We ran DFT-r2SCAN on a Ga atom (neighbours O at 1.81, 1.83, 1.86 and 1.97 Å; nearest metal Zn at 2.87 Å) in amorphous InGaZnO4 (cooled at 3 K/ps) (defect-free, quenched sample 2) (remark: not checked against measurements; a learned potential made the glass) and found that its initial-state Ga 1s binding-energy shift (relative to its element's mean in the defect-free film) is -0.15 eV.